Calculated properties

PBE+D3(BJ) predicts that fcc Ca (ε_biax = -4.5% in the (001) plane, all other strains zero) has a resistivity times mean free path, ρλ (in the basal plane) of 13.10 10⁻¹⁶ Ω m², a resistivity times mean free path, ρλ (along c) of 14.18 10⁻¹⁶ Ω m², an energy relative to the unstrained cell of 21.95 meV/atom and a mean in-plane stress, positive in tension of -2.057 GPa.

PBEsol predicts that AlB2-type TaB2 (space group P6/mmm) has a resistivity times mean free path, ρλ (in the basal plane) of 5.782 10⁻¹⁶ Ω m² and a resistivity times mean free path, ρλ (along c) of 5.597 10⁻¹⁶ Ω m².

PBE predicts that SnAs (space group I4mm) has a resistivity times mean free path, ρλ (in the basal plane) of 9.500 10⁻¹⁶ Ω m² and a resistivity times mean free path, ρλ (along c) of 82.01 10⁻¹⁶ Ω m².

WC predicts that body-centered cubic Li (ε_biax = -4.5% in the (001) plane, all other strains zero) has a resistivity times mean free path, ρλ (in the basal plane) of 8.803 10⁻¹⁶ Ω m², a resistivity times mean free path, ρλ (along c) of 8.845 10⁻¹⁶ Ω m², an energy relative to the unstrained cell of 6.907 meV/atom and a mean in-plane stress, positive in tension of -1.469 GPa.

PBE gives B2 AuZn (space group Pm-3m) (+0.5% [111] uniaxial strain) a resistivity times mean free path, ρλ (in the basal plane) of 8.498 10⁻¹⁶ Ω m², a resistivity times mean free path, ρλ (along c) of 8.150 10⁻¹⁶ Ω m², an energy relative to the unstrained cell of 0.239 meV/atom and a uniaxial stress, positive in tension of 0.888 GPa.

PBEsol predicts that hcp Lu (+1% (0001) biaxial strain) has a resistivity times mean free path, ρλ (in the basal plane) of 13.78 10⁻¹⁶ Ω m², a resistivity times mean free path, ρλ (along c) of 5.917 10⁻¹⁶ Ω m², an energy relative to the unstrained cell of 1.878 meV/atom and a mean in-plane stress, positive in tension of 1.128 GPa.

PBEsol predicts that Pd (+2.25% (001) biaxial strain) has a resistivity times mean free path, ρλ (in the basal plane) of 4.064 10⁻¹⁶ Ω m², a resistivity times mean free path, ρλ (along c) of 4.111 10⁻¹⁶ Ω m², an energy relative to the unstrained cell of 6.014 meV/atom and a mean in-plane stress, positive in tension of 2.576 GPa.

r2SCAN predicts that Sc2C (space group P-3m1) has a resistivity times mean free path, ρλ (in the basal plane) of 14.99 10⁻¹⁶ Ω m² and a resistivity times mean free path, ρλ (along c) of 39.67 10⁻¹⁶ Ω m².

PBEsol predicts that Nb₂ZrCN₂ (space group P3m1) has a resistivity times mean free path, ρλ (in the basal plane) of 6.914 10⁻¹⁶ Ω m², a resistivity times mean free path, ρλ (along c) of 7.594 10⁻¹⁶ Ω m², a Poisson's ratio (Hill average) of 0.265, a longitudinal speed of sound in a polycrystal of 8.168 km/s, a transverse speed of sound in a polycrystal of 4.620 km/s and an elastic Debye temperature of 685.1 K.

r2SCAN predicts that γ-TiAl has a resistivity times mean free path, ρλ (in the basal plane) of 8.497 10⁻¹⁶ Ω m² and a resistivity times mean free path, ρλ (along c) of 10.70 10⁻¹⁶ Ω m².

r2SCAN predicts that Heusler LiPd₂Ge (ε = -3% along [001], all other strain components zero) has a resistivity times mean free path, ρλ (in the basal plane) of 7.467 10⁻¹⁶ Ω m² and a resistivity times mean free path, ρλ (along c) of 8.146 10⁻¹⁶ Ω m².

PBEsol predicts that MoGeSi (space group P4/nmm) has a resistivity times mean free path, ρλ (in the basal plane) of 60.27 10⁻¹⁶ Ω m², a resistivity times mean free path, ρλ (along c) of 42.49 10⁻¹⁶ Ω m², a Poisson's ratio (Hill average) of 0.172, a longitudinal speed of sound in a polycrystal of 7.332 km/s, a transverse speed of sound in a polycrystal of 4.614 km/s and an elastic Debye temperature of 626.6 K.

PBEsol gives breithauptite (NiSb) (-1.5% [0001] uniaxial strain) a resistivity times mean free path, ρλ (in the basal plane) of 8.787 10⁻¹⁶ Ω m², a resistivity times mean free path, ρλ (along c) of 10.18 10⁻¹⁶ Ω m², an energy relative to the unstrained cell of 1.937 meV/atom and a uniaxial stress, positive in tension of -2.254 GPa.

PBE gives MoP (space group P-6m2) a resistivity times mean free path, ρλ (in the basal plane) of 12.83 10⁻¹⁶ Ω m² and a resistivity times mean free path, ρλ (along c) of 9.065 10⁻¹⁶ Ω m².

PBEsol gives Ag (-2% (001) biaxial strain) a resistivity times mean free path, ρλ (in the basal plane) of 8.351 10⁻¹⁶ Ω m², a resistivity times mean free path, ρλ (along c) of 8.268 10⁻¹⁶ Ω m² and a mean in-plane stress, positive in tension of -2.091 GPa.

RPBE gives hcp Mg (space group P6₃/mmc) (pressurized to 2 GPa) a resistivity times mean free path, ρλ (in the basal plane) of 10.44 10⁻¹⁶ Ω m² and a resistivity times mean free path, ρλ (along c) of 9.345 10⁻¹⁶ Ω m².